r2SCAN predicts that orthorhombic calcium fluoride in Pnnm has a density of 2.708 g/cm³, a mean distance to the nearest neighbour of 2.252 Å, a lattice constant a of 5.169 Å, a lattice constant b of 5.183 Å, a lattice constant c of 3.575 Å and a shortest distance from Ca to another atom of 2.252 Å. Measurements on CaF2 (CaF2 type, Fm-3m) find a density of 3.18 g/cm³.
r2SCAN gives BAl3P3Sb in P3m1 a density of 3.132 g/cm³, a mean distance to the nearest neighbour of 2.277 Å, a lattice constant a of 3.816 Å, a lattice constant c of 12.88 Å and a mean distance from the B site to its 4 nearest neighbours of 2.212 Å.
r2SCAN gives KNaSe in P4/nmm a density of 2.707 g/cm³, a mean distance to the nearest neighbour of 3.042 Å, a lattice constant a of 4.737 Å, a lattice constant c of 7.714 Å and a mean distance from the K site to its 9 nearest neighbours of 3.526 Å.
HSE06 predicts that cubic CsNa2As in Fm-3m has a density of 3.657 g/cm³, a mean distance to the nearest neighbour of 3.345 Å, a lattice constant a of 7.725 Å and a mean distance from the Na site to its 8 nearest neighbours of 3.345 Å.
r2SCAN predicts that Heusler TiCu2Al ((110) plane strained biaxially by +2%) has a density of 6.109 g/cm³, a mean distance to the nearest neighbour of 2.580 Å, a shortest distance from Cu to its first shell of neighbours of 2.575 Å, a longest distance from Cu to its first shell of neighbours of 2.651 Å and a strain normal to the (110) plane of -1.334 %.
PBEsol gives tetragonal Zr2SiGeO8 in I-4 a density of 5.631 g/cm³, a mean distance to the nearest neighbour of 1.790 Å, a lattice constant a of 4.805 Å, a lattice constant c of 10.50 Å, a mean distance from Ge to its 4 nearest neighbours of 1.772 Å and a mean distance from Si to its 4 nearest neighbours of 1.668 Å.
HSE06+D3 gives orthorhombic AuC4N3 in Ima2 a density of 3.521 g/cm³, a mean distance to the nearest neighbour of 1.286 Å, a lattice constant a of 8.512 Å, a lattice constant b of 11.36 Å, a lattice constant c of 5.602 Å and a mean distance from Au to its 3 nearest neighbours of 2.333 Å.
r2SCAN predicts that Ca2Y4SO7 in R3m has a density of 4.109 g/cm³, a mean distance to the nearest neighbour of 2.298 Å, a lattice constant a of 6.919 Å, a lattice constant c of 16.96 Å and a mean distance from the Y site to its first shell of neighbours of 2.293 Å.